Simulation summary

Ta in place of one Al atom 4.7 Å below the Al(111) surface
functional: RPBE on rescaled rev-vdW-DF2 geometries
remark: the same calculation in rev-vdW-DF2 missed its lab check on pure metals
substitution energy of Ta for Al relative to bulk Ta and bulk Al: -0.83 eV

amorphous HfO2 film surface with an areal OH density of 6.7/nm², reaction O-H* + SnCl4 → O-SnCl3* + HCl, lateral cell area: 1.19 nm²
functional: optB88-vdW//r²SCAN+rVV10
remark: not checked against measurements; one patch of a glass that a learned potential made
E(adsorbed products) − E(separated reactants): -0.61 eV
reaction energy from the separated reactants to the separated products: -0.43 eV
E_des of the gaseous product: 0.18 eV

loss of one H atom from adsorbed CHCHCHCHCCHC to the Ru(10-11) surface, leaving CHCCHCHCCHC* and H*
functional: rev-vdW-DF2
remark: not checked against measurements
reaction energy with each species adsorbed separately: -0.41 eV

non-crystalline SiO2, reaction Si-O + H2O → Si-OH + H-O of one molecule with one Si-O bond, minimum over the sampled bonds of this type
functional: r²SCAN on r²SCAN+rVV10 geometries
remark: barely checked against measurements; a learned potential made the glass; probably about 0.2 eV too low, to judge by coupled cluster on molecules; the attacked bond doesn't fully break
energy of the activated complex relative to the free gas and the bare glass: 0.55 eV

zirconium nitride (ZrN) (space group #225), point defect Si_{N}
functional: r2SCAN
remark: not checked against measurements
solution energy of Si relative to bulk Si and N2: 5.76 eV

a free-standing (011) film of 8 cation layers cut from non-polar orthorhombic (Pbcn) ZrO2, indexed on a 5.0 × 5.6 × 5.2 Å cell, with 3 H2O taken up on each face per 38 Å² cell
functional: r²SCAN+rVV10
remark: not checked against measurements; the Pbcn crystal isn't quite a minimum; sensitive to the arrangement of H; the k-mesh can miss a band edge
electron affinity from the bulk band edge for the surface with the higher vacuum level: 1.80 eV
electron affinity from the bulk CBM at the surface with the lower vacuum level: 1.27 eV

amorphous 1:3:2 indium-gallium-zinc oxide, Zn atom (bonded to 4 O; 2.82 Å from the defect) at interstitial H (charge +1; as a hydroxyl; nearest metals Zn at 2.4 Å, Zn at 2.5 Å, In at 2.6 Å, Ga at 2.6 Å and In at 2.7 Å)
functional: HSE06 on r²SCAN geometries
remark: such values missed their lab check; a learned potential made the glass
⁶⁷Zn quadrupolar coupling constant C_Q: 23.4 MHz

uncovered (111) face of copper, C atom (bonded to 3 H and Si; one of 3 alike) of intact adsorbed SiMe3(OMe), at a coverage of 1.14/nm²
functional: RPBE ΔSCF on r²SCAN+rVV10 geometries
remark: not checked against measurements; the hole is probably overscreened in this small cell
core-level C 1s binding-energy shift (relative to C bonded to 3 H and Si in gaseous SiMe3(OMe), after adding the adsorbate-free surface's work function): -1.03 eV

loss of one H atom from adsorbed CH3NHCH to the Ir(111) surface, leaving CH3NHC* and H*
functional: rev-vdW-DF2
C-H bond length in the transition state (breaking bond): 1.36 Å
absolute value of the transition-state imaginary frequency, frozen slab: 552 1/cm
net adsorbate charge at the transition state from Bader analysis: -0.10 e
ZPVE correction to the forward barrier height: -0.14 eV

freestanding Hf0.5Zr0.5O2 membrane with (101) faces and 6 cation layers, derived from the tetragonal P42/nmc polymorph, Miller indices referred to a 3.6 × 3.6 × 5.2 Å cell, alternating Hf and Zr planes, clean surface
functional: r²SCAN+rVV10
remark: not checked against measurements; the k-mesh can miss a band edge
average bulk-based EA of the two surfaces: 2.80 eV

gas-phase dissociative ionization e⁻ + AlH(tBu) → AlH⁺ + tBu + 2 e⁻
functional: ωB97M-V//ωB97X-D3(BJ)
remark: not checked against measurements
thermochemical onset at 0 K: 9.47 eV

fluorite-type AuGa2
functional: r2SCAN
remark: not checked against measurements
Drude plasma frequency squared, (ħω_p,D)²: 59.8 eV²

WSCl⁺ + Cl + 2e⁻ channel in electron ionization of gaseous WSCl2
functional: PBE0-D3(BJ)//ωB97X-D3(BJ)
remark: not checked against measurements; a ground state's spin is unsure
thermochemical onset at 0 K: 12.81 eV

ZnInGaO4 (space group R3m), H on O's site, ordered model, (1 Ga + 3 Zn)-coordinated O site, charge +1, no free-carrier scattering, 1e20 defects/cm³, averaged over directions
functional: HSE06 (partly with r²SCAN force constants) + T-matrix and Boltzmann transport
remark: the same calculation in r2SCAN missed its lab check on dopants that give free carriers; the defect's scattering is probably a little low; the real, disordered material conducts heat much less well
κ_lat(200 K): 33.9 W/(m K)
κ_lat(400 K): 15.2 W/(m K)
κ_lat(600 K): 9.94 W/(m K)

N2H4 adsorbed at the hydroxylated (111) facet of bixbyite-structured Y2O3 bearing 3.1 bridging OH groups per nm², adsorbed without dissociation, 0.52/nm²
functional: r²SCAN+rVV10
net atoms-in-molecules (Bader) charge on the adsorbate: 0.01 e
vacuum-level change caused by the adsorbate: -0.34 eV

Ce-doped monoclinic Hf0.5Zr0.5O2 (P21/c) with 6.25% of cation sites substituted, polar-phase (111) in-plane lattice, ε∥ = +2%, this phase in its lowest-energy epitaxial orientation, single quasirandom Hf15Zr15Ce2O64 supercell
functional: PBEsol
remark: not checked against measurements
smallest pseudocubic lattice constant: 4.974 Å
intermediate pseudocubic lattice parameter: 5.127 Å
long-axis lattice parameter of the pseudocubic cell: 5.340 Å

an isolated pair of neutral Be and Lu atoms, lowest electronic state found
functional: scalar-relativistic r²SCAN
energy of the HOMO with the atoms 1.6 Å apart: -3.42 eV
energy of the HOMO with the atoms 1.8 Å apart: -3.80 eV
energy of the HOMO with the atoms 2 Å apart: -3.93 eV
energy of the HOMO with the atoms 2.2 Å apart: -3.78 eV
energy of the HOMO with the atoms 2.4 Å apart: -3.86 eV

reaction Mo(Cp)* → Mo* + (Cp)* on Mo(110) precovered with 10.7 O per nm², simulation cell of 1.12 nm² in the surface plane
functional: RPBE//rev-vdW-DF2
remark: the layer has a lower arrangement that the search missed; the saddle has no imaginary mode on a rigid slab; the layer rearranges into a higher form than its reference, and a lower one may exist; DFT didn't follow the whole path; it binds differently on the clean surface
ΔΔE_TS (covered − clean, each vs. gas phase): 3.21 eV

first transition state in the aqueous cleavage of the Si-Si bond of SiH2(OH)-SiH2SiH3 (a cluster model of silicon) by water, 3 further explicit waters, in pure water, direct path with no adduct; at this point: Si-O forms, Si-Si breaks and H transfer
functional: ωB97M-V/SMD//B3LYP-D4
WBI(Si–Si_leaving): 0.28
intrinsic atomic orbital (IAO) charge on the Si center: 1.27 e
IAO charge q(Si) of the leaving atom: -0.30 e
Wiberg index of the developing Si···O bond: 0.64

hydrolysis of the Ge–Si bond in the SiGe cluster model Ge(SiH3)2F-SiH3 by H2O in aqueous solution, associative reaction in pure water with 3 more waters included explicitly
functional: PBE0-D3(BJ)/SMD//B3LYP-D4
remark: this method missed its lab check; the change with temperature is unreliable; ωB97M-V's barriers for Ge and SiGe are far above those from measured etch rates
log10 of the Eyring rate constant per bond (s⁻¹) in pure water at 80 °C: -12.1
log10 of the Eyring rate constant per bond (s⁻¹) in pure water at 160 °C: -9.0

BaTiO3 perovskite, (111) film at +2% biaxial strain, space group Cm, pseudocubic axes a ≤ b ≤ c
functional: r²SCAN+rVV10
remark: not checked against measurements
lattice constant a: 4.037 Å
lattice parameter b: 4.059 Å
unit cell parameter c: 4.059 Å
cell volume per formula unit: 66.48 Å3
mean interoctahedral B–X–B bond angle: 170.2 °
maximum deviation of the cell angles from 90°: 1.1 °

bond scission step SiH2N(C(CH3)(NCH3))(CH3)* → SiHN(C(CH3)(NCH3))(CH3)* + H* on the Si termination of CoSi2(111)
functional: r²SCAN+rVV10//rev-vdW-DF2
remark: not checked against measurements
reaction energy with each species adsorbed separately: -0.16 eV

amorphous 3:1:1 indium-gallium-zinc oxide, Zn atom (bonded to 4 O; 3.49 Å from the defect) at an O vacancy (charge +2; the missing O was bonded to 3 In; nearest metals In at 2.1 Å, In at 2.2 Å, In at 2.3 Å, In at 3.2 Å and In at 3.3 Å)
functional: LAK on r²SCAN geometries
remark: such values missed their lab check; a learned potential made the glass
⁶⁷Zn quadrupolar coupling constant C_Q: 25.2 MHz

H/W(110) with 14.2 H atoms nm⁻² adsorbed on the originally clean surface, reaction 1/2 H2(g) → H(surface), lateral cell area of 0.85 nm²
functional: rev-vdW-DF2//r²SCAN+rVV10
remark: r2SCAN+rVV10 missed its lab check
average ΔE of reaction over the coverage range from zero to the present coverage: -0.71 eV
mean reaction energy between 10.6 nm⁻² and this coverage: -0.66 eV

nickel diarsenide (NiAs2) (space group #61), r2SCAN-optimized geometry with lattice parameters a < b < c
functional: LAK + Boltzmann transport with a constant mean free path
remark: the same calculation in r2SCAN missed its lab check; a component's sign depends on the scattering that is assumed
ordinary RH (B ∥ a, B → 0, 295 K): -11.3 ×10⁻¹⁰ m³/C
low-field ordinary Hall constant at 295 K for a field applied along the b direction (positive if hole-like): 13.1 ×10⁻¹⁰ m³/C
ordinary part of the weak-field Hall coefficient at 295 K for H//c (RH < 0 if electron-like): -6.50 ×10⁻¹⁰ m³/C
ordinary Hall coefficient R0 in the weak-field limit at 295 K, averaged over directions (negative for electron-like carriers): -1.54 ×10⁻¹⁰ m³/C

Li interstitial in a-Si3N4, charge: +1, configurational average over supercells
functional: r2SCAN
remark: a learned potential made the glass
Bader charge on the lithium (Li) atom at the migration transition state: 0.86 e
net spin moment at the migration saddle point: 0 Bohr magnetons
first-neighbor distance of Li at the saddle point for migration: 1.78 Å
strain energy of the amorphous host at the migration saddle point: 0.86 eV

hydroxylated (0001) surface of α-Al2O3 with a bridging OH density of 15.3 nm⁻², C atom (in C5H5Ru; bonded to H, 2 C and Ru; one of 5 alike) of the adsorbed product of the step O-H* + RuCp2 → O-Ru(C5H5)* + CpH, at a coverage of 0.73/nm²
functional: r²SCAN ΔSCF on r²SCAN+rVV10 geometries
remark: not checked against measurements; the product may have lower forms
core-level C 1s binding-energy shift (relative to C bonded to H, 2 C and Ru in gaseous RuCp2): -1.44 eV
initial-state part of the C 1s shift (relative to C bonded to H, 2 C and Ru in gaseous RuCp2): -0.74 eV
final-state (screening) part of the C 1s shift (relative to C bonded to H, 2 C and Ru in gaseous RuCp2): -0.70 eV

(0001) face of beta-Si3N4 bearing 6.0 NH2 and 6.0 NH species per square nanometre, Cl atom (in Cl2HSi; bonded to Si; one of 2 alike) of the adsorbed product of the step N-H* + SiHCl3 → N-SiHCl2* + HCl, at a coverage of 0.67/nm²
functional: r²SCAN ΔSCF on r²SCAN+rVV10 geometries
remark: not checked against measurements; the product may have lower forms
Cl 2p3/2 core-level shift (CLS) from the line of Cl bound to Si in gas-phase SiHCl3: -2.36 eV
initial-state contribution to the Cl 2p3/2 core-level shift relative to Cl bonded to Si in gas-phase SiHCl3: -1.25 eV
Cl 2p3/2 BE shift due to final-state effects, referenced to Cl bound to Si in SiHCl3 vapor: -1.11 eV

gas-phase dissociation GaMe(SH)⁺ → GaMe + SH⁺
functional: ωB97M-V//ωB97X-D3(BJ)
remark: not checked against measurements
D(0 K): 5.78 eV

(O2)_i in amorphous In–Ga–Zn–O (In:Ga:Zn = 2:1:1), site by a void, relaxed structure for q = 0: triplet O2, r(O–Zn) = 2.49 Å at one end, no O–metal bond at the other
functional: DD-PBE0
remark: a learned potential made the glass; not checked against measurements, and a related check on crystals missed; one site in one model
(0/-) acceptor level below the conduction band: 0.78 eV

isolated neutral Al–Cs diatomic system, pair energy minus the sum of the isolated-atom energies, lowest state found
functional: scalar-relativistic CCSD(T)
remark: not checked against measurements
interatomic potential energy U(r) at r = 1.3 Å: 51.61 eV
interatomic potential energy U(r) at r = 1.4 Å: 37.08 eV
interatomic potential energy U(r) at r = 1.5 Å: 26.53 eV
interatomic potential energy U(r) at r = 1.6 Å: 18.97 eV
interatomic potential energy U(r) at r = 1.8 Å: 9.758 eV
interatomic potential energy U(r) at r = 2 Å: 5.066 eV

gas-phase reaction As(NHMe)3 → AsH(NHMe)2 + HN=CH2
functional: r²SCAN-D4//PBE0-D3(BJ)
remark: not checked against measurements
ΔH‡_298K for a single step: 188.9 kJ mol⁻¹